{"compound": "stannite Cu2HgSiTe4", "space_group": "I-42m", "method": "HSE", "average volume per atom [Å³ per atom]": 28}